According to RPBE//rev-vdW-DF2, the reaction Ru(C2H5)Cp(CO)2* + O* → Ru(CH3CH)Cp(CO)2* + OH* on Ru(0001) precovered with 5.0 O per nm² (periodic surface cell of 1.59 square nanometres) (remark: the clean surface's cell may differ in width) has an energy of the transition state less that on the clean surface, both relative to the gas of 1.08 eV.
According to rev-vdW-DF2, the reaction Rh(acac)(cod)* → Rh(cod)* + acac* on Rh(111) precovered with 5.7 NH per nm² (1.57 nm² cell, acac: acetylacetonate, cod: 1,5-cyclooctadiene) (remark: this method missed its lab check on clean surfaces' barriers; it binds differently on the clean surface; the clean surface's value is doubtful) has an energy of the transition state less that on the clean surface, both relative to the gas of 2.11 eV.
At the RPBE//rev-vdW-DF2 level, the reaction Mo(PhEt)2* → Mo(cyclo[C(CHCH3)CHCHCHCHCH])(PhEt)* + H* on Mo(110) precovered with 4.6 NH per nm² (1.75 nm² cell, PhEt: ethylbenzene) shows an energy of the transition state less that on the clean surface, both relative to the gas of 0.95 eV.
At the optB88-vdW//rev-vdW-DF2 level, the surface step H2* + F* → HF* + H* on an Ir(111) slab carrying 7.8 preadsorbed F atoms per nm² (periodic surface cell of 1.03 square nanometres) (remark: the same calculation in rev-vdW-DF2 missed its lab check on clean surfaces' barriers; it binds differently on the clean surface; the clean surface's value is doubtful) shows an energy of the transition state less that on the clean surface, both relative to the gas of -0.31 eV.
According to r2SCAN+rVV10//rev-vdW-DF2, the reaction Ti(N(CH3)2)4* → Ti(N(CH3)2)3* + N(CH3)2* on Si-terminated C54-TiSi2(111) precovered with 8.8 Si per nm² (periodic surface cell of 1.82 square nanometres) (remark: the same calculation in rev-vdW-DF2 missed its lab check on clean surfaces' barriers; the barrier may be far too high, as the path may not begin at the reactant's lowest pose; the search may have missed a lower arrangement of the layer; the clean surface was searched harder than the layer; DFT didn't follow the whole path; it binds differently on the clean surface; the clean surface's cell may differ in width) has an energy of the transition state less that on the clean surface, both relative to the gas of 0.84 eV.